DFT results

Pd3CuAg2O6 (space group P2/m) was studied in HISS, where its computed band gap equals 0.00 eV.
NbNi2Ga (space group P4/mmm) was studied in SCAN, where its computed band gap equals 0.00 eV. Experiment gives NbNi2Ga (Heusler, Fm-3m) a band gap of 0 eV (a metal, no gap).
Within rev-vdW-DF2, CdHgZn3Te5 (space group R3m) is found to have a computed band gap of 0.24 eV.
TaNi2Ga (space group P4/mmm) was studied in PBEsol, where its computed band gap equals 0.00 eV.
Within DSH, Ag2GeO3 (space group P2_12_12_1) is found to have a computed band gap of 2.25 eV. In experiments on Ag2GeO3 (phase not stated), the band gap is 1.8 eV.
Cs2GeP2 (space group Ibam) (-3.6% biaxial strain parallel to (100), zero out-of-plane strain) was studied in HSE06, where its computed band gap equals 1.91 eV.
ZrSi2-type HfGe2 (-1.5% biaxial strain parallel to (001)) was studied in r²SCAN, where its computed band gap equals 0.00 eV. Measurements on unstrained HfGe2 (Cmcm) find a band gap of 0 eV (a metal, no gap).
AlNi (space group Cmmm) was studied in HSE06, where its computed band gap equals 0.00 eV. When AlNi (CsCl structure, Pm-3m) is measured, the band gap is 0 eV (metallic, no gap).